DFT results

We ran DFT-r2SCAN on SrMgNiZn2 in Imm2 and found that its colour CIELAB (L*) is 86, its colour CIELAB (a*) is -1, its colour CIELAB (b*) is 2 and its colour CIELAB (C*) is 2.
When AuGeTe in P21/c, monoclinic is calculated with r2SCAN+rVV10, the colour CIELAB (L*) is 77, the colour CIELAB (a*) is 0.00, the colour CIELAB (b*) is -1 and the colour CIELAB (C*) is 1.
When NbPd4Zn5 in P4/mmm is calculated with DFT-r2SCAN, the colour CIELAB (L*) is 81, the colour CIELAB (a*) is 1, the colour CIELAB (b*) is 9 and the colour CIELAB (C*) is 9.
We ran r2SCAN+rVV10 on NiAu2Bi4 in R-3m and found that its colour CIELAB (L*) is 87, its colour CIELAB (a*) is 0.00, its colour CIELAB (b*) is 0.00 and its colour CIELAB (C*) is 0.00.